Computed values

Q: What does r2SCAN+rVV10 give for Y4CoSc3W4O24 (P1, #1)?
A: The shear modulus G is 69 GPa and the Young's modulus is 177 GPa.

Q: What does DFT-r2SCAN give for ordered Hf0.5Ti0.5B (Pmc21, #26)?
A: The shear modulus G is 181 GPa and the Young's modulus is 420 GPa.

Task: estimate the DFT-r2SCAN result for ZnInGaAsPS (Cm, #8).
Answer: shear modulus G 37 GPa and Young's modulus 95 GPa

Task: estimate the r2SCAN+rVV10 result for Mg4GeSe5 (I4/m, #87).
Answer: shear modulus G 45 GPa and Young's modulus 111 GPa

Q: What does DFT-r2SCAN give for alpha-thorium disilicide?
A: The shear modulus G is 44 GPa and the Young's modulus is 117 GPa.

Q: What does DFT-r2SCAN give for the cesium copper vanadium telluride Cs2CuVTe4 (Pca21, #29)?
A: The shear modulus G is 6 GPa and the Young's modulus is 16 GPa.

Q: What does r2SCAN+U give for the beryllium chromium oxide Be19CrO20 (P-4m2, #115)?
A: The shear modulus G is 148 GPa and the Young's modulus is 362 GPa.

Q: What does r2SCAN+rVV10 give for ordered MgTe0.5S0.5 (P63/mmc, #194)?
A: The shear modulus G is 37 GPa and the Young's modulus is 93 GPa.